First-principles data

AgLaO in P4/nmm, No. 129 by GGA-PBEsol (remark: without LO-TO splitting) -> highest Γ-point phonon frequency 441 cm⁻¹
yttrium nickelate (YNiO3) in Pnma, No. 62 by vdW-DF2 -> density of electronic states g(E) within roughly 0.4 eV on either side of the Fermi level 0.255 states/eV per atom, spin polarization P close to the Fermi level 6.88 %, largest on-site spin moment 0.733 μ_B; vs measured: YNiO3 (phase not stated): ordered moment = 1.4 μB (for Ni, Ni2+ site, expanded octahedra, neutron diffraction)